Simulation summary

Mg2Pd2Zn15 in R-3m | r²SCAN | E_f -0.16 eV/atom